Computed values

[r2SCAN+rVV10] otherwise clean AlN(10-10), reaction H* + H* → H2(g) (recombinative desorption) at two bonded surface atoms (Al-H and N-H), 1.23 nm² cell: Bader charge of the reacting Al atom at the transition state = 2.49 e, Bader charge of the reacting N atom at the transition state = -2.30 e
[r2SCAN+rVV10] hydroxylated (101) surface of α-cristobalite SiO2, 4.9 OH nm⁻², all single silanols, reaction O-AlMeCl* + H2O → O-AlCl(OH)* + CH4 (co-reactant's ligand exchange; following O-H* + AlMe2Cl → O-AlMeCl* + CH4; the grafted Al is bonded to one O and one OH of the surface), 1.63 nm² cell: Bader charge of the reacting Al atom at the transition state = 2.54 e, Bader charge of the reacting C atom at the transition state = -0.74 e
[r2SCAN+rVV10] OH-terminated α-Al2O3(0001) with a bridging-OH coverage of 15.3 per nm², reaction (O)2AlEt* + H2O → (O)2Al(OH)* + C2H6 (co-reactant's ligand exchange; following O-H* + AlEt3 → O-AlEt2* + C2H6 and then O-H* + O-AlEt2* → (O)2AlEt* + C2H6; the grafted Al is bonded to one Al, two O and one OH of the surface), 1.37 nm² cell (remark: the saddle covers only a later part of the step): Bader charge of the reacting Al atom at the transition state = 2.54 e, Bader charge of the reacting C atom at the transition state = -0.61 e